At the PBE level, TaNbRu2 [P4/mmm] (-2.4% biaxial strain in the (001) plane) (remark: doubtful) shows an elastic strain energy of 16.80 meV/atom.

According to SevenNet-0 (machine-learned potential), MgCdZnO3 [P3m1] (ε_biax = -2% in the (11-20) plane) has an elastic strain energy of 6.758 meV/atom and a mean in-plane stress σ_∥ (positive = tensile) of -4.899 GPa.

At the PET-OMat-S+D3(BJ) (machine-learned potential) level, Si2N2O [Cmc21] (-1.5% biaxial strain in the (010) plane) shows an elastic strain energy of 5.246 meV/atom and a mean in-plane stress σ_∥ (positive = tensile) of -4.687 GPa.

At the PET-OMAD-S+D3(BJ) (machine-learned potential) level, RbKHgO2 [I4mm] (+1.2% uniaxial deformation along [001]) shows an elastic strain energy of 0.649 meV/atom and an axial stress under uniaxial loading (tensile positive) of 0.790 GPa.

According to PBE+D3(BJ), W2Mo2S3Te5 [Pm] (-1.5% uniaxial deformation along [100]) has an elastic strain energy of 2.570 meV/atom and an axial stress under uniaxial loading (tensile positive) of -2.415 GPa.

At the LDA level, ZrTi2GeO8 [P2] (-1.5% uniaxial deformation along [010]) shows an elastic strain energy of 1.307 meV/atom and an axial stress under uniaxial loading (tensile positive) of -2.409 GPa.

According to rigid-ion Morse (force field), Ge2Si3O10 [C2] (ε_biax = +0.5% in the (001) plane) has an elastic strain energy of 0.543 meV/atom and a mean in-plane stress σ_∥ (positive = tensile) of 0.728 GPa.

According to PBEsol, Sr2HfTiO6 [P4/mmm] (+4.5% biaxial (110) strain at constant perpendicular cell length) has an elastic strain energy of 60.81 meV/atom and a mean in-plane stress σ_∥ (positive = tensile) of 15.33 GPa.

According to PBEsol, TiRu2IrO8 [P2/m] (+1.6% uniaxial deformation along [100]) (remark: doubtful: it includes the strain energy of another functional's geometry) has an elastic strain energy of 2.657 meV/atom.

According to MACE-MPA-0 (machine-learned potential), Si4GeSn3 [P2] (ε_biax = -1% in the (001) plane) has an elastic strain energy of 1.248 meV/atom and a mean in-plane stress σ_∥ (positive = tensile) of -0.772 GPa.

According to PBEsol, HfTiO4 [C2] (+2% biaxial strain in the (001) plane, other dimensions held) (remark: doubtful) has an elastic strain energy of 10.77 meV/atom.

According to PBE, Ga2Al3 [C2/m] (-2.4% biaxial strain in the (001) plane) (remark: doubtful) has an elastic strain energy of 5.112 meV/atom.

According to PET-OMAD-S (machine-learned potential), GaAl4Sb5 [R3m] (+1.5% biaxial strain in the (0001) plane, other dimensions held) has an elastic strain energy of 4.921 meV/atom and a mean in-plane stress σ_∥ (positive = tensile) of 1.787 GPa.

At the PBEsol level, T′-La2CuO4 (+1% uniaxial deformation along [100]) shows an elastic strain energy of 0.602 meV/atom and an axial stress under uniaxial loading (tensile positive) of 1.502 GPa.

At the MACE-MPA-0+D3(BJ) (machine-learned potential) level, a two-dimensional crystal of Bi3SbSe6 (ΔL/L_0 = +2% along the in-plane direction orthogonal to a shortest lattice vector, other dimensions clamped) shows an elastic strain energy of 1.879 meV/atom and an in-plane uniaxial stress (+ tensile, − compressive) of 1.015 N/m.

According to PBEsol, In5Al3P7As [Cm] (ε_biax = -1.5% in the (001) plane) has an elastic strain energy of 3.436 meV/atom and a mean in-plane stress σ_∥ (positive = tensile) of -1.554 GPa.